| Formula | Symmetry | System | Functional | Remark | Result |
|---|---|---|---|---|---|
| ordered ScP0.5As0.5 | P63/mmc | - | optB88-vdW | - | electronic DOS in a window of about ±0.2 eV centered on the Fermi energy 0.166 states/eV per atom |
| Sb4Ta2O11 | P-1 | +1.5% biaxial strain parallel to (001) | r2SCAN | - | unit-cell parameter a 6.763 Å; b-axis lattice constant 7.668 Å; length of lattice vector c 10.01 Å; theoretical density 6.676 g/cc; nearest-neighbor distance averaged over all atoms 1.973 Å; shortest Sb–neighbor distance in the first coordination shell 1.984 Å |
| InGaZnO4 (indium gallium zinc oxide) | R3m | - | MS2 | - | average volume per atom 11.7 A^3/atom |
| Pt2ZnIn2 | P-3m1 | 8 GPa | r2SCAN | - | unit-cell parameter a 4.300 Å; length of lattice vector c 5.504 Å; theoretical density 12.91 g/cc; nearest-neighbor distance averaged over all atoms 2.658 Å; average distance from the In site to its 5 nearest neighbors 2.730 Å |
| Mg2La2Pt3 | R-3m | - | PET-OMat-S (machine-learned potential) | - | elastic constant C11 85.98 GPa; elastic constant C12 88.47 GPa; elastic constant C13 53.35 GPa; elastic constant C33 104.3 GPa; elastic constant C44 16.42 GPa |
| AgZrNO | P4/mmm | - | HSEsol | - | calculated band-gap energy 0.00 eV |
| Sc4Pt2PdCu | R-3m | - | PET-OMat-S (machine-learned potential) | - | modulus of rigidity (Hill average) 38.98 GPa; Hill Young's modulus EH 105.2 GPa; elastic constant C11 178.2 GPa; elastic constant C12 90.54 GPa; elastic constant C13 80.59 GPa; elastic constant C33 188.2 GPa |
| GdAu3Pb6 | Cmcm | - | PBE+U | - | average volume per atom 28.7 A^3/atom |
| HfTaSnTe6 | P3m1 | - | HSE06+D3(BJ) | doubtful: it includes the strain energy of another functional's geometry | ΔEf -0.43 eV atom⁻¹ |
| Hf3SSe2Te3 | P3m1 | (0001) plane strained biaxially by +1.6%, remaining dimensions unchanged | HSE06 | - | calculated band-gap energy 0.00 eV |
| GeH3BCl5NSi | P21/m | - | MACE-MPA-0+D3(BJ) (machine-learned potential) | without LO-TO splitting | top zone-centre optical mode 2079 cm-1 |
| C8H8I4 | P21/c | ε = +3% along [010], all other strain components zero | rVV10 | - | average electron effective mass 1.90 m₀ |
| Ta12Cu3Ni | I4/mmm | - | TASK | - | electronic DOS in a window of about ±0.4 eV centered on the Fermi energy 0.783 states/eV per atom |
| AgCuHgGeTe4 | I-4 | -0.8% uniaxial strain along [110] | r2SCAN | - | length of lattice vector c 12.23 Å; theoretical density 6.540 g/cc; nearest-neighbor distance averaged over all atoms 2.632 Å; shortest Cu–neighbor distance in the first coordination shell 2.559 Å; maximum first-shell bond length around copper 2.559 Å; average lateral strain 0.279 % |
| ZrRuMnAl | F-43m | ε = +1.6% along [001], all other strain components zero | r2SCAN | - | calculated band-gap energy 0.00 eV |
| Mg2LiAlSe4 | I-42m | - | MACE-MPA-0+D3(BJ) (machine-learned potential) | without LO-TO splitting | top zone-centre optical mode 361 cm-1 |